Calculated properties

When orthorhombic Cl₄FeI₃ (Imm2, #44) is calculated with HSE, the calculated least direct gap is 2.02 eV and the calculated band gap with spin-orbit coupling is 1.90 eV.
We ran HSE on rhombohedral AgBr₆V (R-3, #148) and found that its calculated least direct gap is 0.90 eV and its calculated band gap with spin-orbit coupling is 0.81 eV.
When monoclinic Cs₄O₇V₂ (C2/m, #12) is calculated with HSE, the calculated least direct gap is 5.16 eV and the calculated band gap with spin-orbit coupling is 5.14 eV.
We ran HSE on La2CuInSe5 (Pnma) and found that its calculated least direct gap is 1.33 eV and its calculated band gap with spin-orbit coupling is 1.31 eV.
When rhombohedral CrSe₃Sn (R-3, #148) is calculated with HSE, the calculated least direct gap is 1.42 eV and the calculated band gap with spin-orbit coupling is 0.90 eV.
We ran HSE on orthorhombic K₆Po₂Se (Immm, #71) and found that its calculated least direct gap is 2.41 eV, its calculated band gap with spin-orbit coupling is 1.79 eV and its calculated least direct gap with spin-orbit coupling is 1.86 eV.
When orthorhombic Ag₂CoF₄ (Pbca, #61) is calculated with r²SCAN+U, the calculated least direct gap is 1.29 eV.
We ran HSE on monoclinic C₁₂H₆N₂O₂S₂ (P2₁/c, #14) and found that its calculated least direct gap is 1.61 eV and its calculated band gap with spin-orbit coupling is 1.61 eV.
We ran HSE on tetragonal PrRbSe₄ (P4/nbm, #125) (remark: 4f levels left out) and found that its calculated least direct gap is 2.13 eV.
When monoclinic CeRb₃Sb₂Te₆ (C2/m, #12) is calculated with HSE, the calculated least direct gap is 2.07 eV.
When cubic perovskite CsCaCl3 (Pm-3m) is calculated with HSE, the calculated least direct gap is 7.07 eV and the calculated band gap with spin-orbit coupling is 6.83 eV.
We ran HSE on triclinic C₆H₁₃Cl₂NO (P-1, #2) and found that its calculated least direct gap is 6.54 eV and its calculated band gap with spin-orbit coupling is 6.39 eV.
When rhombohedral AsCdCsO₄ (R-3, #148) is calculated with HSE, the calculated least direct gap is 4.30 eV and the calculated band gap with spin-orbit coupling is 4.10 eV.
We ran GW (G0W0@r²SCAN) on orthorhombic SSeSi (Ima2, #46) and found that its calculated least direct gap is 4.48 eV, its quasiparticle weight at valence top is 0.78, its quasiparticle weight at conduction bottom is 0.81, its calculated band gap with spin-orbit coupling is 4.20 eV and its calculated least direct gap with spin-orbit coupling is 4.47 eV.
When CaYb(CN2)I2 (Cm) is calculated with HSE, the calculated least direct gap is 3.07 eV, the calculated band gap with spin-orbit coupling is 2.45 eV and the calculated least direct gap with spin-orbit coupling is 2.47 eV.
We ran r²SCAN on monoclinic InLaO₃ (P2₁/m, #11) and found that its calculated least direct gap is 3.23 eV.
When BaPa(PO4)2 (C2/c) is calculated with HSE, the calculated least direct gap is 3.36 eV.
When rock-salt FRb is calculated with HSE, the calculated least direct gap is 7.78 eV and the calculated band gap with spin-orbit coupling is 7.64 eV. Experiment gives FRb (Fm-3m) a band gap of 10.0 eV (approximate value) and a band gap of 10.3 eV (NaCl structure).
When HgN2Br2 (C2/m) is calculated with HSE, the calculated least direct gap is 4.12 eV, the calculated band gap with spin-orbit coupling is 3.98 eV and the calculated least direct gap with spin-orbit coupling is 4.06 eV.
When rhombohedral Cl₆Li₂MgZn (R3, #146) is calculated with HSE, the calculated least direct gap is 5.65 eV and the calculated band gap with spin-orbit coupling is 5.62 eV.
We ran HSE on BaLaON (R3m) and found that its calculated least direct gap is 1.95 eV and its calculated band gap with spin-orbit coupling is 1.91 eV.
When LiFeAlF6 (P42nm) is calculated with HSE, the calculated least direct gap is 4.42 eV.
When orthorhombic BeH₃O₅P (Pna2₁, #33) is calculated with HSE, the calculated least direct gap is 7.51 eV and the calculated band gap with spin-orbit coupling is 7.51 eV.
When FrCa2Ta3O10 (P4/mmm) is calculated with HSE, the calculated least direct gap is 4.11 eV, the calculated band gap with spin-orbit coupling is 3.62 eV and the calculated least direct gap with spin-orbit coupling is 4.03 eV.